First-principles data

compound & symmetry & functional & g(EF) [per eV per atom] \\
\hline
Nb8W & I4/mmm, tetragonal & r²SCAN & 1.23 \\
As4Ca2Cu3Pd & P-4m2, tetragonal & r²SCAN & 0.37 \\
As3LaY2 & P-3m1, trigonal & r2SCAN+rVV10 & 0.071 \\
GaGe3Ni4Sc2 & P-4m2, tetragonal & r²SCAN & 0.55 \\
Y3Te2Se & I4/mmm & r2SCAN+rVV10 & 0.51 \\
TcZn3Zr4 & P4/mmm, tetragonal & r²SCAN & 0.45 \\
Be3CoNi2 & Cmmm, orthorhombic & r²SCAN & 0.22 \\
CoPd & Pmma & r²SCAN & 0.64 \\
AlLa2Rh2 & Cmce, orthorhombic & r²SCAN & 0.87 \\
AuLa3N & Ima2, orthorhombic & r2SCAN+rVV10 & 0.65 \\
Ag2Mg8Sn & Imm2, orthorhombic & r²SCAN & 0.31 \\
Zr2VZn & P4/mmm & r²SCAN & 0.37 \\
Mg24Tm5 & I-43m, cubic & r²SCAN & 0.60 \\
Ga4La3Pd4 & Immm, orthorhombic & r²SCAN & 0.49 \\
Sr4Zn6F19 & I23 & r²SCAN & 0.070 \\
AlMgPt6 & P4/mmm, tetragonal & r²SCAN & 0.73 \\
Cs3PaSe6U2 & C2/m, monoclinic & r2SCAN+rVV10 & 0.45 \\
Lu3C2H & Immm, orthorhombic & r²SCAN & 0.030 \\
CGeSc2Y & P4/mmm, tetragonal & r²SCAN & 0.47 \\
NiPd6Cu2 & Fmmm & r²SCAN & 0.62 \\
Pd5AuP & P4/mmm & r²SCAN & 0.41 \\
AgSe5Sn4 & I4/m, tetragonal & r2SCAN+rVV10 & 0.29 \\
Ag2AlSr & P6_3/mmc, hexagonal & r²SCAN & 0.46 \\
Ga3Nb12Pt & Pmmm, orthorhombic & r²SCAN & 1.14 \\